DFT results

Calculations on Rb3Co(NO3)Cl4 (Pnma) with HSE06 yield a calculated band gap of 4.83 eV.

With r2SCAN, we obtain for Ti3MoRh (Cmcm) a calculated band gap of 0.00 eV.

With HSE06, we obtain for Sr6ZrO8 (Fm-3m) a calculated band gap of 5.30 eV.

With r²SCAN+rVV10, we obtain for NaHgPaCl6 (P-31c) a calculated band gap of 1.15 eV.

Calculations on RaSn3Br8 (R-3m) with HSE06 yield a calculated band gap of 2.66 eV.

With HSE06, we obtain for ZnVAs2O7 (P2_1/c) a calculated band gap of 3.59 eV.

Calculations on CuMnGaO4 (P4_122) with HSE06 yield a calculated band gap of 0.69 eV.

With r2SCAN, we obtain for Sc2PdPt9 (P4/mmm) a calculated band gap of 0.00 eV.

Calculations on AgZn2AlS4 (I-42m) with GW (G₀W₀@r²SCAN) yield a calculated band gap of 3.39 eV.

With HSE06, we obtain for AlSb (F-43m) a calculated band gap of 1.76 eV. Experimentally, AlSb (F-43m) has a band gap of 1.58 eV (indirect).

With r2SCAN, we obtain for RbAu4In2 (I4/mcm) a calculated band gap of 0.00 eV.

Calculations on MgVO3 (Cmcm) with GW (G₀W₀@r²SCAN) yield a calculated band gap of 3.59 eV.